First-principles data

binary-encounter-Bethe (BEB) theory on G0W0 levels//ωB97X-D3(BJ) gives gaseous TaCl4(OCH2CF3) (name: tetrachloro(2,2,2-trifluoroethoxo)tantalum) (remark: not checked against measurements) a total ionization cross section at an incident electron energy of 12 eV of 0.167 Å², a total ionization cross section at an incident electron energy of 15 eV of 2.47 Å², a total ionization cross section at an incident electron energy of 20 eV of 7.93 Å², a total ionization cross section at an incident electron energy of 30 eV of 16.3 Å², a total ionization cross section at an incident electron energy of 50 eV of 23.7 Å² and a total ionization cross section at an incident electron energy of 70 eV of 25.7 Å².
binary-encounter-Bethe (BEB) theory on Hartree-Fock orbitals with an ωB97M-V threshold gives gaseous Fe(OAc)3 (name: tris(acetato)iron) (remark: not checked against measurements) a total ionization cross section at an incident electron energy of 12 eV of 0.132 Å², a total ionization cross section at an incident electron energy of 15 eV of 0.964 Å², a total ionization cross section at an incident electron energy of 20 eV of 4.61 Å², a total ionization cross section at an incident electron energy of 30 eV of 11.8 Å², a total ionization cross section at an incident electron energy of 50 eV of 19.1 Å² and a total ionization cross section at an incident electron energy of 70 eV of 21.6 Å².